η-Sn4Au (Ccce), (0 1 0) surface plane, 5.9 Å slab / DFT (PBEsol) / γ_surf 0.4 J/m2
PtIrZr4 (P4/mcc), (1 0 1) surface plane, 8.4 Å slab / optB88-vdW (remark: doubtful: it includes the strain energy of another functional's geometry) / γ_surf 2.0 J/m2
Al3InPAs3 (P3m1), (11-20) surface plane, 4.0 Å slab / DFT (PBEsol) / γ_surf 0.6 J/m2
HgSnS2 (P-3m1), (10-10) surface plane, 12.6 Å slab / AM05 (remark: doubtful: it includes the strain energy of another functional's geometry) / γ_surf 0.2 J/m2
Au8Pd2Y (C2/m), (1 0 0) surface plane, 21.6 Å slab / r²SCAN+rVV10+SOC (remark: doubtful: it includes the strain energy of another functional's geometry) / γ_surf 1.6 J/m2
Zn2NbMg (P4/mmm), (1 1 0) surface plane, 6.2 Å slab / DFT (PBEsol) / γ_surf 1.5 J/m2
Ta8Sn (I4/mmm), (110) surface, 6.9 Å film / MACE-MPA-0 (machine-learned potential) / γ_surf 2.7 J/m2
Al2CuAg2 (R-3m), (10-11) surface plane, 9.9 Å slab / hybrid DFT (HSE06) (remark: doubtful: it includes the strain energy of another functional's geometry) / γ_surf 1.0 J/m2